Calculated properties

GaBP2O8 (space group P-4), periodic 1/1 multilayer
functional: DFT (PBEsol)
ΔE_f: -2.28 eV/atom

ordered Si0.375Ge0.375Sn0.25 (space group Pm), periodic 1/1 multilayer
functional: DFT (PBEsol)
ΔE_f: 0.11 eV/atom

FeW intermetallic (space group P4/mmm), periodic 3/3 multilayer
functional: DFT (PBEsol)
ΔE_f: 0.10 eV/atom

ordered HfSTe0.5Se0.5 (space group Cm), periodic 1/1 multilayer
functional: rev-vdW-DF2
ΔE_f: -1.39 eV/atom

Pb4SSe3 (space group Pmm2)
functional: r2SCAN meta-GGA
remark: doubtful: it includes the strain energy of another functional's geometry
ΔE_f: -0.67 eV/atom

La6LuSc intermetallic (space group Pmm2), periodic 1/1 multilayer
functional: MACE-MPA-0 (machine-learned potential)
ΔE_f: 0.05 eV/atom

Ti2PI (space group P-6m2)
functional: PW91
remark: doubtful: it includes the strain energy of another functional's geometry
ΔE_f: -0.67 eV/atom

Pb2CGe (space group R3m)
functional: WC
ΔE_f: 1.04 eV/atom

Al3Ga3P2As2Sb2 (space group Pm), periodic 1/1 multilayer
functional: PET-OMAD-S (machine-learned potential)
ΔE_f: -0.27 eV/atom

ordered W0.5Mo0.5Ru3 (space group P-6m2)
functional: DFT (PBE)
ΔE_f: -0.06 eV/atom

SbAsS2I2 (space group P21/m), periodic 4/4 multilayer
functional: vdW-DF-cx
ΔE_f: -0.66 eV/atom

Co4NiCu3 (space group P2)
functional: MACE-MPA-0 (machine-learned potential)
ΔE_f: 0.11 eV/atom

molybdenum mononitride (space group P63/mmc)
functional: PET-OMat-S (machine-learned potential)
ΔE_f: -0.48 eV/atom
lab value: MoN (phase not stated): formation enthalpy -17 kcal/mol

PdPtGeSi (space group Pm), periodic 2/2 multilayer
functional: r2SCAN meta-GGA
ΔE_f: -0.52 eV/atom

ordered Ti2PI0.5Br0.5 (space group P-6m2), periodic 2/2 multilayer
functional: DFT (PBE)
ΔE_f: -0.75 eV/atom

ordered GaAl0.5In0.5NAs (space group P3m1), periodic 2/2 multilayer
functional: rSCAN
remark: doubtful: it includes the strain energy of another functional's geometry
ΔE_f: -0.11 eV/atom